Computed values

orthorhombic PdPtB (space group Pmn2_1)
functional: r²SCAN
bare plasma frequency ωpl: 5.65 eV
rms electron group velocity at EF: 8.42 ×10⁵ m/s
resistivity–mean free path product (ρλ): 13.3 ×10⁻¹⁶ Ω m²
minimum plasma energy ħω_p: 4.43 eV
max. plasma freq.: 6.71 eV
electrical resistivity times electron mean free path (ρ·λ) for transport along the best axis: 9.29 ×10⁻¹⁶ Ω m²

tetragonal Ti2FePdCu2Al2 (space group P-4m2)
functional: r²SCAN
principal EFG component Vzz at the Ti site: -0.80 ×10²¹ V/m²
EFG asymmetry (Ti): 0.35
Ti quadrupolar coupling constant CQ (absolute value): 4.79 MHz
highest ν_NQR(Ti): 1.01 MHz
principal EFG component Vzz at the Fe site: 0.21 ×10²¹ V/m²
EFG asymmetry (Fe): 0.00

Ca3EuZr4O12 (space group Pm)
functional: r²SCAN
volume: 13.1 Å³ per atom

monoclinic Cs2KPuCl6 (space group P2_1/c)
functional: r²SCAN+U
net magnetic moment μ: 0.50 Bohr magnetons per atom